aluminum nitride (AlN) (P63mc, hexagonal), ordered Si-for-N substitution (1 per 8 N sites), wurtzite structure, neutral Al8N7Si cell of symmetry P3m1, in tension along [0001], other stresses relaxed by r²SCAN (remark: not checked against measurements; run without spin, though a magnetic state lies lower at the highest stress; earlier instabilities weren't tested) -> theoretical tensile strength, taken at the first true-stress peak 25.5 GPa, engineering tensile strain at peak stress 10.4 %, solute-induced relative change in the host's ideal strength in tension -40.2 %